Calculated properties

crystal  case  theory  remark  result
H-adsorbed monolayer MoS₂ at a coverage of 5.7 H nm⁻²  reaction H(g) → H(surface), 1.40 nm² slab cell  r²SCAN+rVV10  not checked against measurements; a rebuilt layer, which a real surface needn't reach; its electronic state is in doubt  average reaction energy from zero to this coverage -1.28 eV
hydroxylated monoclinic HfO₂(001) with a bridging OH coverage of 7.6 per nm², in which 1.9 OH per nm² have been replaced by Br  reaction OH(surface) + 1/2 Br2(g) → Br(surface) + 1/2 O2(g) + 1/2 H2(g), 1.05 nm² slab cell  r²SCAN+rVV10  not checked against measurements  average reaction energy from zero to this coverage 1.93 eV
4H-SiC(0001)–H (one H per topmost Si) after I substitution at 12.2 sites per nm²  reaction H(surface) + HI(g) → I(surface) + H2(g), 0.98 nm² slab cell  HSE06//r²SCAN+rVV10  r2SCAN+rVV10 missed its lab check on metals; a rebuilt layer, which a real surface needn't reach; on the hexagonally stacked one of this polytype's two terraces  average reaction energy from zero to this coverage 1.05 eV; interval-averaged reaction energy (coverage from 9.2/nm² to the current coverage) 2.67 eV
initially bare Si0.5Ge0.5(100), with buckled dimers (p(2×2)), after adsorbing 8.2 Cl per nm²  reaction 1/2 Cl2(g) → Cl(surface), 1.23 nm² cell  HSE06//r²SCAN+rVV10  r2SCAN+rVV10 missed its lab check on metals; a rebuilt layer, which a real surface needn't reach; one random arrangement of the alloy  average reaction energy from zero to this coverage -2.11 eV; interval-averaged reaction energy (coverage from 6.5/nm² to the current coverage) -1.23 eV
O adsorbed at 8.8 per nm² on H-terminated Ge(110) (one H on each top Ge)  reaction H2O(g) → O(surface) + H2(g), 1.36 nm² slab cell  rev-vdW-DF2//r²SCAN+rVV10  r2SCAN+rVV10 missed its lab check on metals  average reaction energy from zero to this coverage -0.29 eV
Br-capped Si(100)-(2×1) dimer surface, one Br per dimer atom, after F substitution of 0.8 Br per square nanometre  reaction Br(surface) + HF(g) → F(surface) + HBr(g), 1.18 nm² slab cell  (RPA+rSE)@PBEsol//r²SCAN+rVV10  r2SCAN+rVV10 missed its lab check on metals  average reaction energy from zero to this coverage -0.21 eV
initially bare Rh(111), after adsorbing 12.1 S per nm²  reaction 1/2 S2(g) → S(surface), 0.75 nm² cell  r²SCAN+rVV10  this method missed its lab check; a rebuilt layer, which a real surface needn't reach; r2SCAN+rVV10's magnetism here may be an artefact  average reaction energy from zero to this coverage -2.25 eV; interval-averaged reaction energy (coverage from 8.0/nm² to the current coverage) -1.32 eV
S adsorbed on clean Ag(111), coverage 10.4 nm⁻²  reaction S(g) → S(surface), 0.86 nm² slab cell  r²SCAN+rVV10  this method missed its lab check; a rebuilt layer, which a real surface needn't reach  average reaction energy from zero to this coverage -3.65 eV
Cl adsorbed on clean Ir(100), coverage 3.4 nm⁻²  reaction HCl(g) → Cl(surface) + 1/2 H2(g), 1.18 nm² slab cell  rev-vdW-DF2//r²SCAN+rVV10  r2SCAN+rVV10 missed its lab check  average reaction energy from zero to this coverage -1.21 eV
hydroxylated bixbyite Y2O3(111), with 3.1 bridging OH per nm², after replacing 2.1 OH per nm² by Br  reaction OH(surface) + HBr(g) → Br(surface) + H2O(g), 1.94 nm² cell  RPBE//r²SCAN+rVV10  not checked against measurements  average reaction energy from zero to this coverage -0.80 eV; interval-averaged reaction energy (coverage from 1.0/nm² to the current coverage) -0.62 eV
initially bare In0.5Ga0.5As(110), after adsorbing 2.7 Cl per nm²  reaction 1/2 Cl2(g) → Cl(surface), 1.46 nm² cell  r²SCAN+rVV10  this method missed its lab check on metals; a rebuilt layer, which a real surface needn't reach; the alloy is an ordered stand-in  average reaction energy from zero to this coverage -2.03 eV; interval-averaged reaction energy (coverage from 1.4/nm² to the current coverage) -2.27 eV
hydroxylated α-Al2O3(1-102), with 4.1 terminal OH and 4.1 bridging OH per nm², after adsorbing 0.8 HCl per nm²  reaction HCl(g) → HCl(surface, split or whole), 1.22 nm² slab cell  HSE06//r²SCAN+rVV10  not checked against measurements; the starting surface has a lower form  average reaction energy from zero to this coverage -2.01 eV